Within DFT (LDA), the (11-20) surface of SnSi2Ge3 in P3m1 (8.1 Å film, hydrogen-capped) is found to have an electron affinity of 3.23 eV.
An atomically thin sheet of Sn2GeSSe5 was studied in DFT-HSE06 (remark: doubtful), where its electron affinity equals 5.19 eV.
An atomically thin sheet of Mg2Sb2SeS5 was studied in DFT-PBE (remark: doubtful), where its electron affinity equals 4.97 eV.
the barium selenite (010) surface in P21/m, #11 (8.5 Å film) was studied in HSE06@PBE, where its electron affinity equals 1.94 eV.